Calculated properties

BaSrCuSi [R3m] was studied in r2SCAN+rVV10, where its average Bader volume of Ba equals 39.0 Å³, its average Bader volume of Sr equals 43.4 Å³, its average Bader volume of Cu equals 21.2 Å³ and its average Bader volume of Si equals 29.7 Å³.

Within r2SCAN, K3Na3ZnF8 [R-3m] is found to have a size of the Na NMR quadrupolar coupling CQ of 2.32 MHz, a max. NQR freq. (Na) of 1.17 MHz, a zinc electric field gradient (Vzz) of 1.22 ×10²¹ V/m², an EFG asymmetry parameter η at the Zn site of 0.00, a size of the Zn NMR quadrupolar coupling CQ of 3.59 MHz and a max. NQR freq. (Zn) of 1.08 MHz.

CsBiCo2Cl8 [R-3] was studied in r2SCAN+U+rVV10, where its effective mass of electrons equals 13.00 m₀.

CaAu2SnGe [P4/nmm] was studied in r2SCAN, where its stiffness coefficient c11 equals 102 GPa, its stiffness coefficient c12 equals 51.3 GPa, its stiffness coefficient c13 equals 71.5 GPa, its stiffness coefficient c33 equals 120 GPa, its stiffness coefficient c44 equals 17.7 GPa and its stiffness coefficient c66 equals 18.9 GPa.

K3AuH4 [Pmmn] was studied in r2SCAN with spin–orbit coupling, where its VB spin splitting equals 0.00 meV, its α (VB spin splitting) equals 0.00 eV Å, its spin splitting of the conduction band equals 0.00 meV and its spin-splitting parameter α of the conduction band equals 0.00 eV Å.

Within r2SCAN, Ru4GaAl3 [Pmmm] is found to have a closest Ru–Al contact distance of 2.57 Å and a closest Ru–Ga contact distance of 2.58 Å.

Within HSE06, Na2TlTiBr6 [P1] is found to have a calculated Eg^dir of 2.55 eV and a bandgap calculated with spin–orbit coupling (SOC) of 2.45 eV.

Within r2SCAN, K2Zn2TeO6 [C2/m] is found to have a closest Te–O contact distance of 1.95 Å, a closest Zn–O contact distance of 2.11 Å and a closest K–O contact distance of 2.68 Å.